{"formula": "wurtzite GaN with hafnium substituted on 12.5% of cation sites and a compensating cation-vacancy concentration of 4.17% of cation sites", "case": "cell and ions relaxed to zero stress, one Ga₄₀Hf₆N₄₈ SQS cell, single ferroelectric domain", "xc": "hybrid DFT (HSE06)", "remark": "not checked against measurements", "C11 [GPa]": 308, "C12 [GPa]": 130, "C13 [GPa]": 101, "C33 [GPa]": 291, "C44 [GPa]": 87}